HSE06 hybrid DFT predicts that an O vacancy holding one H (charge 0; as H on metal; the missing O was bonded to 2 In and 2 Zn; nearest metals In at 2.1 Å, Zn at 2.4 Å, In at 2.4 Å, Zn at 2.6 Å and Ga at 4.1 Å) in low-density a-InGaZnO₄ (ρ = 5.24 g/cm³) (remark: not checked against measurements; a learned potential made the glass) has an energy measured from the midpoint of the two neighbouring charge states' energies (never thermodynamically stable if positive) of 0.64 eV.